When B2 TiRu (ε_biax = -0.5% in the (001) plane) is calculated with PBEsol, the ρ0λ within the basal plane is 14.10 10⁻¹⁶ Ω m², the ρλ figure of merit for c-axis transport is 14.62 10⁻¹⁶ Ω m², the E(ε) − E(0) is 1.054 meV atom⁻¹ and the direction-averaged in-plane stress σip (positive for tension) is -2.422 GPa.
When hcp Cd is calculated with r2SCAN, the ρ0λ within the basal plane is 13.52 10⁻¹⁶ Ω m² and the ρλ figure of merit for c-axis transport is 12.10 10⁻¹⁶ Ω m².
We ran PBE on face-centered cubic Ir ([001] axis strained uniaxially by +2.4%) and found that its ρ0λ within the basal plane is 3.833 10⁻¹⁶ Ω m², its ρλ figure of merit for c-axis transport is 3.597 10⁻¹⁶ Ω m², its E(ε) − E(0) is 11.34 meV atom⁻¹ and its σ_uniaxial (tensile > 0) is 10.12 GPa.
When HfTaCN (P3m1) is calculated with PBEsol, the ρ0λ within the basal plane is 28.69 10⁻¹⁶ Ω m² and the ρλ figure of merit for c-axis transport is 11.70 10⁻¹⁶ Ω m².
We ran PBEsol on Ti₂CN (P4/mmm) and found that its ρ0λ within the basal plane is 9.277 10⁻¹⁶ Ω m² and its ρλ figure of merit for c-axis transport is 8.938 10⁻¹⁶ Ω m².
When Ni₂Si (I4/mmm) is calculated with PBEsol, the ρ0λ within the basal plane is 12.71 10⁻¹⁶ Ω m² and the ρλ figure of merit for c-axis transport is 5.428 10⁻¹⁶ Ω m².
When fcc Ag (ε_biax = -2% in the (001) plane) is calculated with r2SCAN, the ρ0λ within the basal plane is 8.463 10⁻¹⁶ Ω m², the ρλ figure of merit for c-axis transport is 8.349 10⁻¹⁶ Ω m² and the direction-averaged in-plane stress σip (positive for tension) is -1.577 GPa.
We ran PBEsol on CsCl-type LuAu (under biaxial strain of +3% in the (001) plane, other dimensions fixed) and found that its ρ0λ within the basal plane is 11.19 10⁻¹⁶ Ω m², its ρλ figure of merit for c-axis transport is 12.64 10⁻¹⁶ Ω m² and its direction-averaged in-plane stress σip (positive for tension) is 6.257 GPa.
When Lu (P63/mmc) is calculated with r2SCAN, the ρ0λ within the basal plane is 15.37 10⁻¹⁶ Ω m² and the ρλ figure of merit for c-axis transport is 6.072 10⁻¹⁶ Ω m².
When Hf2Pd (I4/mmm) (on the lattice of Hf2Cu) is calculated with PBEsol, the ρ0λ within the basal plane is 12.71 10⁻¹⁶ Ω m² and the ρλ figure of merit for c-axis transport is 9.984 10⁻¹⁶ Ω m².
When Cu (Fm-3m) (-2.25% biaxial strain in the (001) plane) is calculated with PBEsol, the ρ0λ within the basal plane is 6.488 10⁻¹⁶ Ω m², the ρλ figure of merit for c-axis transport is 6.316 10⁻¹⁶ Ω m² and the direction-averaged in-plane stress σip (positive for tension) is -4.727 GPa.
We ran PBEsol on Zr₂VCN₂ (P3m1) and found that its ρ0λ within the basal plane is 11.34 10⁻¹⁶ Ω m², its ρλ figure of merit for c-axis transport is 15.42 10⁻¹⁶ Ω m², its ν_VRH is 0.240, its longitudinal wave velocity of the polycrystalline aggregate is 8.394 km/s, its speed of sound (shear waves, polycrystal) is 4.912 km/s and its Debye temperature (elastic) is 731.5 K.
When Pt2Si (I4/mmm) is calculated with PBEsol, the ρ0λ within the basal plane is 17.04 10⁻¹⁶ Ω m² and the ρλ figure of merit for c-axis transport is 6.156 10⁻¹⁶ Ω m².
When Hf₂Au (I4/mmm) (ε_biax = +0.8% in the (001) plane) is calculated with r2SCAN, the ρ0λ within the basal plane is 19.35 10⁻¹⁶ Ω m², the ρλ figure of merit for c-axis transport is 32.90 10⁻¹⁶ Ω m², the E(ε) − E(0) is 1.306 meV atom⁻¹ and the direction-averaged in-plane stress σip (positive for tension) is 1.267 GPa.
When rock-salt YSe (under biaxial strain of +2% in the (001) plane, other dimensions fixed) is calculated with r2SCAN, the ρ0λ within the basal plane is 11.22 10⁻¹⁶ Ω m², the ρλ figure of merit for c-axis transport is 10.69 10⁻¹⁶ Ω m², the E(ε) − E(0) is 12.97 meV atom⁻¹ and the direction-averaged in-plane stress σip (positive for tension) is 4.046 GPa.
When D022 HfAl₃ is calculated with PBEsol, the ρ0λ within the basal plane is 14.98 10⁻¹⁶ Ω m² and the ρλ figure of merit for c-axis transport is 15.66 10⁻¹⁶ Ω m².